r2SCAN on r2SCAN+rVV10 geometries run on hydroxylated β-Ga2O3(010) at a terminal OH coverage of 5.8 nm⁻² and a bridging OH coverage of 5.8 nm⁻², reacted acetylacetone (enol) (split into C5H7O2 (on Ga) and H (on O)), surface coverage 0.73 nm⁻² (remark: other products may be lower) finished: shift of the vacuum level by the adsorbate (relative to the adsorbate-free surface) = -0.60 eV
r2SCAN on r2SCAN+rVV10 geometries run on low-cristobalite SiO2 (101) facet terminated by single silanols at 4.9/nm², adsorbed product of the step O-H* + SiMe(OMe)3 → O-SiMe(OMe)2* + MeOH, surface coverage 0.61 nm⁻² (remark: the product may have lower forms) finished: shift of the vacuum level by the adsorbate (relative to the adsorbate-free surface) = -0.68 eV
r2SCAN on r2SCAN+rVV10 geometries run on dimerized Si(100) (2×1) with a monolayer of F, one on each dimer atom, intact adsorbed HfCp(NMe2)3, surface coverage 0.85 nm⁻² (remark: partly dissociated, with a bond stretched by over 18%; at best metastable, as a reacted form is lower) finished: shift of the vacuum level by the adsorbate (relative to the adsorbate-free surface) = -1.51 eV
r2SCAN on r2SCAN+rVV10 geometries run on bare Ge(100) p(2×2) surface with tilted dimers, adsorbed product of the step AlCl3 → AlCl2* + Cl*, surface coverage 0.78 nm⁻² (remark: the product may have lower forms) finished: shift of the vacuum level by the adsorbate (relative to the adsorbate-free surface) = 0.88 eV
r2SCAN on r2SCAN+rVV10 geometries run on hydroxylated monoclinic HfO2(-111), with 2.3 terminal OH and 2.3 bridging OH per nm², intact adsorbed SOCl2, coverage 0.76 per nm² (remark: partly dissociated, with a bond stretched by over 18%; at best metastable, as a reacted form is lower) finished: shift of the vacuum level by the adsorbate (relative to the adsorbate-free surface) = 0.56 eV
r2SCAN on r2SCAN+rVV10 geometries run on surface-hydroxylated (0001) α-Al2O3 (areal density of bridging OH = 15.3 nm⁻²), intact adsorbed Ti(OEt)4, surface coverage 0.73 nm⁻² finished: shift of the vacuum level by the adsorbate (relative to the adsorbate-free surface) = -0.44 eV
r2SCAN on r2SCAN+rVV10 geometries run on clean In2O3(111) (bixbyite, space group Ia-3), intact adsorbed MoO2Cl2, surface coverage 0.56 nm⁻² (remark: at best metastable, as a reacted form is lower) finished: shift of the vacuum level by the adsorbate (relative to the adsorbate-free surface) = 0.43 eV